First-principles data

HSE predicts that neutral antisite carbon on the zinc sublattice in Nb4AuZnC2 in P-6m2 (32-site supercell) has a DOS within ~0.4 eV of E_F of 0.367 states/eV per atom.

r²SCAN gives a neutral Zr-on-Hf antisite in HfZrRuRh in F-43m (32-atom cell) a DOS within ~0.4 eV of E_F of 0.736 states/eV per atom.